Calculated properties

amorphous SiO2 with a surface OH density of 4.1 nm⁻², band of the rock of CH2 bonded to C and N (mixed with the rock of CH3 bonded to C; 2 modes per cell) at the reacting site after the step O-H* + SiMe3(NEt2) → O-SiMe2(NEt2)* + CH4, lateral cell size 1.5 nm² | PBEsol (remark: such values missed their lab check in r2SCAN+rVV10; one small patch, and a learned potential made the glass; the product may have lower forms) | intensity-weighted average harmonic wavenumber 747 1/cm
amorphous InGaZnO4 with a surface OH density of 6.9 nm⁻², band of the Zn-O stretch of O bonded to two Ga and two Zn (mixed with the Zn-C stretch of CH2 bonded to C and Zn; one mode per cell) at the reacting site before the step O-H* + O-ZnEt* → (O)2Zn* + C2H6 (earlier: ZnEt2 binds at O-H and loses Et as C2H6), lateral cell size 1.2 nm² | rev-vdW-DF2 (remark: such values missed their lab check in r2SCAN+rVV10; one small patch, and a learned potential made the glass) | vibrational frequency in the harmonic approximation 555 1/cm
clean (2 × 1) Si(001) surface, gain peak (mostly the antisymmetric N-H stretch of NH2 bonded to Ge) in the infrared difference spectrum (after less before, reacting groups only, field normal to the surface, 20 cm-1 line width) of the step NH3(g) → NH2* + H* (at neighbouring atoms of two dimers in one row (bare Ge and bare Ge)), lateral cell size 2.4 nm² | r2SCAN+rVV10 (remark: the product may have lower forms) | vibrational frequency in the harmonic approximation 3549 1/cm
2H-MoS2 (P6_3/mmc), Ti on the Mo site adjacent to O on the S site, 2H polytype, at the measured lattice, charge -2, Cs symmetry, local vibrational mode: the highest of 3 | HSE06 | vibrational frequency in the harmonic approximation 560 1/cm